Computed values

Cu (Fm-3m), B-B pair (interstitial B), 108-site supercell by DFT (r2SCAN) (remark: not checked against measurements; the lone B has another site of nearly the same energy; the interaction reaches far, so further shells and periodic images may matter; only an order of magnitude, with no vibrational entropy) -> log₁₀ K$_{pair}$ at 100 °C (dilute-limit equilibrium ratio of pair concentration to the product of isolated-solute concentrations, all per host atom) 5.7, log₁₀ K$_{pair}$ at 400 °C (dilute-limit equilibrium ratio of pair concentration to the product of isolated-solute concentrations, all per host atom) 3.5